alpha-Sr2VO4 (space group I4/mmm), Na substituting for Sr, 1 in 10 | DFT-r2SCAN | density of states N(E) averaged over approximately E_F ± 0.4 eV: 0.257 states/eV per atom | spin polarization near E_F: 90.29 % | M_tot per cell: 3.949 μB | highest spin magnetic moment among all atomic sites: 0.724 μB
WPt6Zn intermetallic (space group P4/mmm) | r²SCAN+SOC | density of states N(E) averaged over approximately E_F ± 0.4 eV: 0.531 states/eV per atom
Pt (space group Fm-3m), substitutional Fe, site fraction 1/27 | DFT-PBEsol (remark: doubtful) | density of states N(E) averaged over approximately E_F ± 0.4 eV: 1.368 states/eV per atom | M_tot per cell: 5.299 μB
Ta6Zn7 intermetallic (space group R-3m), Al atom occupying a Zn lattice site (6-fold site), 14.3% Al substitution | DFT (LDA) | density of states N(E) averaged over approximately E_F ± 0.4 eV: 0.477 states/eV per atom
MoSiC2 (space group P1), neutral antisite Si on the Mo sublattice (site 1 of 3), 24-atom supercell | HISS | density of states N(E) averaged over approximately E_F ± 0.4 eV: 0.143 states/eV per atom
ZrHfGe2As2 (space group P4mm), P atom occupying an As lattice site (5-fold site), site fraction 1/8 | DFT-HSE06 | density of states N(E) averaged over approximately E_F ± 0.4 eV: 0.256 states/eV per atom
Mg2Pd3As2 (space group C2/m), neutral As-on-Mg antisite, 28-atom cell | DFT-HSE06 | density of states N(E) averaged over approximately E_F ± 0.4 eV: 0.296 states/eV per atom
ScTa2Fe9 intermetallic (space group C2/m), Pb atom occupying a Ta lattice site, site fraction 1/6 | DFT-r2SCAN | density of states N(E) averaged over approximately E_F ± 0.4 eV: 0.588 states/eV per atom | spin polarization near E_F: -2.85 % | M_tot per cell: 54.06 μB | highest spin magnetic moment among all atomic sites: 2.527 μB
TiSbP3 (space group Pm) | optB88-vdW | density of states N(E) averaged over approximately E_F ± 0.4 eV: 0.483 states/eV per atom
hafnium tin sulfide HfSnS2 (space group R-3m), neutral S vacancy, 36-atom supercell | DFT-PBEsol | density of states N(E) averaged over approximately E_F ± 0.4 eV: 0.469 states/eV per atom
TiMoMn4 intermetallic (space group F-43m) | DFT-HSE06 | density of states N(E) averaged over approximately E_F ± 0.4 eV: 0.818 states/eV per atom
V3Te2 (space group I4/mmm), S substituting for Te, 1 in 10 | HSEsol | density of states N(E) averaged over approximately E_F ± 0.4 eV: 0.540 states/eV per atom
MnCoPt6 intermetallic (space group P4/mmm), neutral Pt vacancy (next to 4 Mn and 8 Pt), 32-atom supercell | r²SCAN+rVV10 (remark: not the ground state) | density of states N(E) averaged over approximately E_F ± 0.4 eV: 0.749 states/eV per atom | spin polarization near E_F: -4.87 % | highest spin magnetic moment among all atomic sites: 4.197 μB
LiPd2 intermetallic (space group Fd-3m) | DFT-PBEsol | density of states N(E) averaged over approximately E_F ± 0.4 eV: 0.432 states/eV per atom
ZrPd12Bi3 intermetallic (space group P4/mmm) | DFT-PBEsol (remark: doubtful: the average over energy may be far from the value at the Fermi level itself, and can even change the other way) | density of states N(E) averaged over approximately E_F ± 0.4 eV: 0.522 states/eV per atom
Ca3Mg8La intermetallic (space group R3m) | DFT-HSE06 | density of states N(E) averaged over approximately E_F ± 0.4 eV: 0.601 states/eV per atom
V6MnRu intermetallic (space group Amm2), neutral antisite vanadium on the Ru sublattice, 32-atom supercell | DFT-PBEsol | density of states N(E) averaged over approximately E_F ± 0.4 eV: 0.984 states/eV per atom
HfTi2Bi intermetallic (space group P21/m) | DFT-PBEsol | density of states N(E) averaged over approximately E_F ± 0.4 eV: 0.772 states/eV per atom
Mg2WPd9 intermetallic (space group P4/mmm), Hg atom occupying a Mg lattice site, site fraction 1/8 | v2-sregTM | density of states N(E) averaged over approximately E_F ± 0.4 eV: 0.661 states/eV per atom
L12 AlPt3, Mo atom occupying an Al lattice site, site fraction 1/8 | DFT (LDA) | density of states N(E) averaged over approximately E_F ± 0.4 eV: 0.547 states/eV per atom
scandium cobalt silicide Sc3Co2Si3 (space group Cmcm) | v2-sregTM | density of states N(E) averaged over approximately E_F ± 0.4 eV: 0.674 states/eV per atom
TiCu3Al2 (space group P63/mmc), Si substituting for Al, 1 in 12 | DFT-PBEsol | density of states N(E) averaged over approximately E_F ± 0.4 eV: 0.461 states/eV per atom
trilayer nickelate Ni3La4O8, vanadium atom occupying a Ni lattice site (site 1 of 2), site fraction 1/6 | DFT-r2SCAN | density of states N(E) averaged over approximately E_F ± 0.4 eV: 0.151 states/eV per atom | spin polarization near E_F: 51.56 % | M_tot per cell: 7 μB
hexagonal CuS, neutral Cu vacancy (3-fold site), 36-atom supercell | DFT-HSE06 | density of states N(E) averaged over approximately E_F ± 0.4 eV: 0.286 states/eV per atom